Calculated properties

formula & symmetry & system & theory & remark & result \\
\hline
Pt$_3$Co$_2$(110) surface & I4/mmm & film thickness 5.7 Å & PBEsol & - & density of states within about 0.2 eV of the Fermi energy 1.504 states/eV per atom; spin polarization near the Fermi level -47.92 %; largest on-site spin moment 2.080 Bohr magnetons \\
Ga$_2$Ni$_8$Sb & - & (001) surface slab, thickness ≈ 11 Å, indices referred to the ordered cell, Co substituted for the outermost Ni & HSE06 & - & density of states within about 0.2 eV of the Fermi energy 0.273 states/eV per atom; spin polarization near the Fermi level 24.75 %; largest on-site spin moment 2.012 Bohr magnetons \\
FeNb$_8$(001) surface & Fmmm & film thickness 6.8 Å & PBEsol & - & density of states within about 0.2 eV of the Fermi energy 1.229 states/eV per atom; spin polarization near the Fermi level 5.76 %; largest on-site spin moment 1.459 Bohr magnetons \\
ScAsTe & P4/nmm & - & HSE06 & - & density of states within about 0.2 eV of the Fermi energy 0.297 states/eV per atom \\
PtNiZn3 & C2/c & (001) surface, 8.6 Å film & HSE12s+SOC & - & density of states within about 0.2 eV of the Fermi energy 0.301 states/eV per atom \\
CoRh$_8$ & I4/mmm & - & HSE06 & not the ground state & density of states within about 0.2 eV of the Fermi energy 0.778 states/eV per atom; spin polarization near the Fermi level -6.76 %; largest on-site spin moment 2.411 Bohr magnetons \\
Sr6Sb3O2 & - & (101) film, about 15 Å thick (on the ordered crystal's own axes), with S for the outermost O & vdW-DF2 & - & density of states within about 0.2 eV of the Fermi energy 0.530 states/eV per atom \\
4H hexagonal Ag(10$\bar{1}$1) surface & - & film thickness 11.4 Å & r²SCAN+D3(BJ) & - & density of states within about 0.2 eV of the Fermi energy 0.290 states/eV per atom \\
ZrFe6Ge6 & P6/mmm & (10-11) surface, 7.6 Å film & PBEsol & not the ground state & density of states within about 0.2 eV of the Fermi energy 0.917 states/eV per atom; spin polarization near the Fermi level -21.08 %; largest on-site spin moment 1.971 Bohr magnetons \\
Ni$_2$La$_2$Ca(110) surface & Cmmm & film thickness 12.1 Å & PBEsol & - & density of states within about 0.2 eV of the Fermi energy 1.057 states/eV per atom \\
AuPd$_5$(100) surface & C2/m & film thickness 9.0 Å & r2SCAN & - & density of states within about 0.2 eV of the Fermi energy 1.802 states/eV per atom \\
Cu$_4$Ag(110) surface & P4/mmm & film thickness 7.6 Å & LDA & - & density of states within about 0.2 eV of the Fermi energy 0.320 states/eV per atom \\